DFT results

At the PBEsol level, the Au₃CuPd₂Sn₆(101̄0) surface (P3̄m1) (10.9 Å thick layer) shows a density of states within about 0.2 eV of the Fermi level of 0.494 states/eV per atom.
According to PBEsol, the Co₉Nb₂Ta(0001) surface (R3̄m) (12.3 Å thick layer) has a density of states within about 0.2 eV of the Fermi level of 0.975 states/eV per atom, a spin polarisation near the Fermi level of -30.03 % and a largest spin moment on one atom of 1.067 μB.
At the r²SCAN+rVV10 level, Ti3Al (Pmmn) shows a density of states within about 0.2 eV of the Fermi level of 0.819 states/eV per atom.
According to MS-PBEl, a (101̄0)-oriented film of Ga₄MgSr (with a thickness of about 12 Å, orientation given in the ordered crystal's own axes) (remark: doubtful) has a density of states within about 0.2 eV of the Fermi level of 0.380 states/eV per atom.
At the PBEsol level, a (10-10) film of MgCu3Zn2 (about 11 Å thick) shows a density of states within about 0.2 eV of the Fermi level of 0.368 states/eV per atom.
According to HSEsol+SOC, Al₄CoPt₂ (R3̄m) (remark: doubtful: the average over energy may be far from the value at the Fermi level itself, and can even change the other way) has a density of states within about 0.2 eV of the Fermi level of 0.128 states/eV per atom.
According to BEEF-vdW, the Ge₃Ti₂Zn(110) surface (Amm2) (7.7 Å thick layer) has a density of states within about 0.2 eV of the Fermi level of 0.577 states/eV per atom.
At the r2SCAN level, the Be₂Hf(112̄0) surface (P6/mmm) (15.1 Å thick layer) shows a density of states within about 0.2 eV of the Fermi level of 0.742 states/eV per atom.
According to v2-sregTM, Sc₃Se₂Te₂ (C2/m) has a density of states within about 0.2 eV of the Fermi level of 0.349 states/eV per atom.
At the r²SCAN+SOC level, the IrSi₂Y₂(100) surface (P4/mbm) (6.4 Å thick layer) shows a density of states within about 0.2 eV of the Fermi level of 0.783 states/eV per atom.
According to HSE06, the AgBaMg(100) surface (I4/mmm) (4.7 Å thick layer) has a density of states within about 0.2 eV of the Fermi level of 0.546 states/eV per atom.
At the PBEsol level, a (100)-oriented film of AlCaGaZn₂ (thickness ≈ 10 Å, indexed as {100} in the underlying tetragonal cell, In substituted for the outermost Al) (remark: doubtful) shows a density of states within about 0.2 eV of the Fermi level of 0.397 states/eV per atom.
According to LDA, the Ge₂Ru₂Yb(100) surface (I4/mmm) (10.5 Å thick layer) (remark: doubtful) has a density of states within about 0.2 eV of the Fermi level of 0.555 states/eV per atom.
According to PBEsol, a (110)-oriented film of IrRh₄ (film thickness ~8 Å, {210}-oriented with respect to the parent cubic axes, Cu in place of the outermost Rh) has a density of states within about 0.2 eV of the Fermi level of 1.201 states/eV per atom.
At the PBEsol level, the (11-20) surface of BaIr2PdGa4 (R-3m) (10.6 Å film) (remark: doubtful) shows a density of states within about 0.2 eV of the Fermi level of 0.507 states/eV per atom.
At the LDA level, Al₅Ni (P4/mmm) shows a density of states within about 0.2 eV of the Fermi level of 0.392 states/eV per atom.
According to HSE06, Mo₇Ta (R3̄m) has a density of states within about 0.2 eV of the Fermi level of 0.383 states/eV per atom.
At the PBEsol level, the BiLaY(100) surface (P4/nmm) (4.6 Å thick layer) shows a density of states within about 0.2 eV of the Fermi level of 1.697 states/eV per atom.
At the HSE06 level, BaRh₂Sb (R3̄m) shows a density of states within about 0.2 eV of the Fermi level of 0.284 states/eV per atom and a mean Fermi velocity of 5.444 10⁵ m/s.
At the PBEsol level, the α-niobium subcarbide(010) surface (Pnma) (6.1 Å thick layer) shows a density of states within about 0.2 eV of the Fermi level of 0.842 states/eV per atom.
At the N12 level, the (11-20) surface of IrRh2Ni2Al5 (R3m) (4.2 Å film) shows a density of states within about 0.2 eV of the Fermi level of 0.537 states/eV per atom.
According to r2SCAN, the Nb₆PtV(100) surface (I4/mmm) (4.6 Å thick layer) (remark: doubtful) has a density of states within about 0.2 eV of the Fermi level of 1.245 states/eV per atom.
According to HSE06, the BaGePtSr(112̄0) surface (R3m) (8.8 Å thick layer) has a density of states within about 0.2 eV of the Fermi level of 0.695 states/eV per atom.
At the SG4 level, the (100) surface of Ba2TaAs3 (Cmcm) (6.4 Å film) (remark: doubtful) shows a density of states within about 0.2 eV of the Fermi level of 0.353 states/eV per atom.
At the PBEsol level, the Ge₂O₆V(001) surface (C2/c) (10.4 Å thick layer) shows a density of states within about 0.2 eV of the Fermi level of 0.237 states/eV per atom, a spin polarisation near the Fermi level of 99.99 % and a largest spin moment on one atom of 1.197 μB.
According to HSE06, the (11-20) surface of RuRhCoAl (P3m1) (8.2 Å film) has a density of states within about 0.2 eV of the Fermi level of 0.327 states/eV per atom, a spin polarisation near the Fermi level of -7.52 % and a largest spin moment on one atom of 2.385 μB.
At the HSE06 level, the (010) surface of Co5PdNi6 (Cmmm) (15.7 Å film) shows a density of states within about 0.2 eV of the Fermi level of 0.209 states/eV per atom and a largest spin moment on one atom of 2.317 μB.
At the HISS+SOC level, the PtRuTa₂(100) surface (I4/mmm) (6.1 Å thick layer) shows a density of states within about 0.2 eV of the Fermi level of 0.674 states/eV per atom.
According to HSE06, the (110) surface of MgSc4Al5 (P4/mmm) (6.7 Å film) has a density of states within about 0.2 eV of the Fermi level of 0.522 states/eV per atom.
According to HSE06+D3(BJ), MoS₂Te₂Zr (Cm) has a density of states within about 0.2 eV of the Fermi level of 0.349 states/eV per atom.
At the optB86b-vdW level, a (100)-oriented film of Pd₄Si₄Sr (approximately 8 Å thick, indexed in the ordered unit cell, with Pt on the outermost Pd sites) shows a density of states within about 0.2 eV of the Fermi level of 0.354 states/eV per atom.
At the PBEsol level, the Pd₂Te(001) surface (I4/mmm) (12.3 Å thick layer) shows a density of states within about 0.2 eV of the Fermi level of 0.526 states/eV per atom.